crystal, space group, method, "volume in a learned potential, at its own relaxed structure [Å³ per atom]", "formation energy in a learned potential, at its own relaxed structures [eV per atom]", "energy above rivals in a learned potential, at its own relaxed structures [meV per atom]"
RhBe3Zn2, "R-3m, No. 166", "the learned potential PET-MAD, at its own relaxed structure and not DFT's", 11.01, -0.258, 115
Li2As7Te12, "C2/m, No. 12", "the learned potential PET-MAD, at its own relaxed structure and not DFT's", 28.07, -0.146, 33